{"formula": "Ti", "sg": "P63/mmc", "case": "cleavage on the (11-20) plane, cut between atomic planes 1.47 Å apart", "xc": "r2SCAN", "remark": "in r2SCAN the structure is unstable, or nearly so, even before it's strained", "density of broken bonds [per nm²]": 50.9, "longitudinal elastic stiffness along the plane's normal [GPa]": 190}
{"formula": "zinc sulphide", "sg": "P63mc, hexagonal", "case": "mode I cleavage on (0001), wurtzite, cleaved between planes 2.34 Å apart, Zn-terminated on one face and S-terminated on the other", "xc": "r2SCAN", "density of broken bonds [per nm²]": 8.0, "longitudinal elastic stiffness along the plane's normal [GPa]": 151}
{"formula": "tantalum phosphide", "sg": "I41md, tetragonal", "case": "mode I cleavage on (100), NbAs-type structure, a cut that shares one atomic plane's atoms between the two sides, with P outermost on one side and Ta and P on the other", "xc": "r2SCAN", "density of broken bonds [per nm²]": 26.4, "longitudinal elastic stiffness along the plane's normal [GPa]": 378}